Computed values

Crystal & Symmetry & Case & Theory & Remark & Result & measured \\
\hline
CuSbS2 & Pmn21 & - & PBE+D3(BJ) & - & ρ 5.123 g/cm³; mean distance to the closest neighbouring atom 2.404 angstrom; unit cell dimension a 3.872 angstrom; lattice parameter b 10.77 angstrom; c 3.879 angstrom; avg. 1NN shell distance (S site) 2.573 angstrom & CuSbS2 (chalcostibite, Pnma): density = 5.01 g/cm³ (calculated from X-ray cell) \\
ordered Ge0.25Si0.75O2 & No. 65 & +0.8% biaxial strain in the (001) plane & PBEsol & - & largest O–ligand distance in the first coordination shell 1.915 angstrom; ε⊥ (normal to the (001) plane) -0.420 % & - \\
Li3NbS4 & No. 215 & - & PBE & - & V/N 28 Å^3/atom & - \\
FeSe & P63/mmc & no spin & LDA & - & electronic DOS in a window of about ±0.4 eV centered on the Fermi energy 1.161 states/eV per atom & - \\
La2LuAlO6 & R-3 & - & r2SCAN & - & calculated min. direct gap 4.798 eV & - \\
Cd4SSeTe2 & Pm & at 0.5 GPa & Stillinger-Weber (force field) & - & V/N 30 Å^3/atom & - \\
Cs2LiLuCl6 & R-3m & - & r2SCAN & - & ΔEf -2.4 eV per atom & - \\
PbSnO2 & No. 36 & at 1.5 GPa & r2SCAN+rVV10 & doubtful: the k-points may have missed a band edge, or a crossing of bands & conduction-band effective mass 0.29 m0 & - \\
Tl3AsS3 & R3m & +4.5% shear strain between [0001] and [11-20] & WC & - & conduction-band effective mass 0.30 m0 & - \\
Mg2CdZn3O6 & No. 156 & +2% biaxial strain in the (0001) plane & PBE & - & ε⊥ (normal to the (0001) plane) -2.037 % & - \\
Mg4HfSiO8 & No. 12 & at 8 GPa & r2SCAN & - & calculated electronic band gap 4.2 eV & - \\
MgZr3 & No. 221 & - & PBE & - & compression modulus 80 GPa & - \\
ordered Sn0.125Ge0.125Si0.75 & No. 8 & +1.6% biaxial strain in the (010) plane & PET-MAD-S 1.6 (machine-learned potential) & - & V/N 23 Å^3/atom & - \\
ordered Ta0.5Nb0.5P & No. 7 & -0.75% biaxial strain in the (001) plane & LDA & - & E_strained − E_unstrained 2.505 meV per atom; mean biaxial stress (tension positive) -3.272 GPa & - \\
Sc2InAlO6 & No. 146 & +2% biaxial strain in the (0001) plane & PBE & - & conduction-band effective mass 0.45 m0 & - \\
Sr2ZrSnO6 & Amm2 & - & BLYP & doubtful & V/N 15 Å^3/atom & - \\
rhombohedral cesium tribromogermanate & No. 160 & - & LDA & doubtful: the gap is so narrow that the bands may be crossed or inverted & calculated electronic band gap 0.1 eV & - \\
Mo3AlC2 & P63/mmc & - & BLYP & doubtful: it includes the strain energy of another functional's geometry & ΔEf -0.1 eV per atom & - \\
NaCoF4 & No. 65 & -0.5% biaxial strain in the (001) plane & MACE-MPA-0 (machine-learned potential) & - & V/N 14 Å^3/atom & - \\
TiSn3S8 & No. 166 & - & PET-OMat-S (machine-learned potential) & - & G_VRH 25.51 GPa; Young's modulus E in the Hill approximation 62.44 GPa; second-order elastic constant C11 75.68 GPa; second-order elastic constant C12 21.04 GPa; second-order elastic constant C13 16.60 GPa; second-order elastic constant C33 79.18 GPa & - \\
Cu4NF & P-43m & - & PBEsol & without LO-TO splitting & highest phonon wavenumber at q = 0 (without LO–TO splitting) 698 cm^-1 & - \\
Ru5Rh & No. 164 & +1.2% biaxial strain in the (0001) plane & r2SCAN+rVV10 & - & electronic DOS in a window of about ±0.4 eV centered on the Fermi energy 0.872 states/eV per atom; E_strained − E_unstrained 7.795 meV per atom; mean biaxial stress (tension positive) 7.594 GPa & - \\
AuCu4Al5 & No. 8 & - & SCAN & - & calculated electronic band gap 0.0 eV & - \\
PdMnSi & P-62m & on the lattice of NbMnSi & r2SCAN+rVV10 & - & electronic DOS in a window of about ±0.2 eV centered on the Fermi energy 0.485 states/eV per atom; spin polarization ratio near the Fermi energy -66.21 %; highest spin moment of any atom 3.109 μ_B & - \\
ScNbSn4 & No. 97 & -1.5% biaxial strain in the (110) plane & PBEsol & - & unit cell dimension a 6.995 angstrom; c 5.507 angstrom; ρ 7.553 g/cm³; mean distance to the closest neighbouring atom 2.894 angstrom; shortest Sn–neighbor distance in the first coordination shell 2.946 angstrom; largest Sn–ligand distance in the first coordination shell 3.760 angstrom & - \\
Hf2ZrS6 & R-3 & +2.25% biaxial strain in the (0001) plane, other dimensions held & PBE0@PBE & - & calculated min. direct gap 3.256 eV & - \\
BiSbSTe2 & No. 160 & - & r2SCAN+rVV10+SOC & - & ΔEf -0.2 eV per atom & - \\
ordered Sc0.5Ga0.5N & No. 166 & - & GW (G0W0 from PBE) & - & calculated electronic band gap 2.6 eV & - \\
Al8C3Si3 & No. 12 & - & r2SCAN & - & electronic DOS in a window of about ±0.4 eV centered on the Fermi energy 0.226 states/eV per atom & - \\
ordered Hf0.75Zr0.25O2 & No. 115 & +0.8% biaxial strain in the (100) plane & AM05 & doubtful & reciprocal of the direction-averaged inverse hole effective mass 1.157 m0 & - \\
Ga4PAs2Sb & No. 1 & P1 order with 80% unlike pairs & PBEsol & - & ρ 5.169 g/cm³; mean distance to the closest neighbouring atom 2.431 angstrom; unit cell dimension a 6.998 angstrom; lattice parameter b 8.086 angstrom; c 8.087 angstrom & - \\
ordered KCl0.5Br0.5 & No. 166 & - & r2SCAN & doubtful & reciprocal of the direction-averaged inverse hole effective mass 1.823 m0 & - \\